r²SCAN+rVV10 run on (1,5-cyclooctadiene)(ethylcyclopentadienyl)iridium adsorbed on α-cristobalite SiO2(101) with 4.9 single silanols per nm², molecular adsorption, coverage 0.61 nm⁻² finished: energy cost of deforming the surface to its adsorbed geometry = 0.17 eV, ΔE_def of the adsorbate = 0.05 eV, interaction energy between the deformed adsorbate and the deformed surface = -1.24 eV, nonlocal vdW term of the adsorption energy = -0.54 eV
r²SCAN+rVV10 run on thiophene adsorbed on TiN(111), with a full layer of O in the places of the next N, and H on one O in three, molecular adsorption, coverage 1.08 nm⁻² (remark: an idealized termination) finished: energy cost of deforming the surface to its adsorbed geometry = 0.01 eV, ΔE_def of the adsorbate = 0.01 eV, interaction energy between the deformed adsorbate and the deformed surface = -0.55 eV, nonlocal vdW term of the adsorption energy = -0.32 eV